DFT results

Y3AsS2 (P-3m1, No. 164) was studied in BEEF-vdW, where its volume equals 22 Å3/atom. Ta4AlW5 (P4/mmm, No. 123) was studied in EAM (force field), where its volume equals 17 Å3/atom. Within DFT (PBEsol), Ca2Cu2AsSb (P-6m2, No. 187) ((10-10) in-plane biaxial strain of -2.4%) is found to have a DOS within ~0.2 eV of EF of 0.152 states/eV per atom, an elastic strain energy of 9.680 meV/atom and a mean in-plane stress σ∥ (positive = tensile) of -3.207 GPa. zircon-type LuVO4 was studied in hybrid DFT (HSE06), where its calculated Eg equals 4.5 eV. In the lab, it shows a band gap of 3.8 eV (single crystal). CaBiS3 (C2/m, No. 12) was studied in hybrid DFT (HSE06), where its calculated Eg equals 2.2 eV. IrAg2Cu3 (P2/m, No. 10) was studied in DFT (r2SCAN), where its volume equals 14 Å3/atom. Within DFT (PBEsol), Y4P3Sb (Cmmm, No. 65) is found to have a volume of 24 Å3/atom. Sn3GeS8 (P1) was studied in rev-vdW-DF2, where its volume equals 27 Å3/atom. Within N12-SX, Na2CdZnP2 (P-6m2, No. 187) is found to have a calculated Eg of 1.2 eV. Within PET-OMAD-S (machine-learned potential), Ag2Ga2GeO6 (C2/m, No. 12) (at 6 GPa) is found to have a minimum optical phonon frequency ω_min at the Γ point (imaginary modes negative) of 55.69 cm-1. Within DFT (PBEsol), CdZnS2 (P-4m2, No. 115) (remark: without LO-TO splitting) is found to have a highest-frequency Γ mode without LO–TO splitting of 307 cm-1. Within PET-OMAD-S (machine-learned potential), MgZnO2 (P4/nmm, No. 129) (+1.5% [100] uniaxial strain) is found to have an elastic strain energy of 1.677 meV/atom and an applied uniaxial stress (σ > 0 for tension) of 3.660 GPa.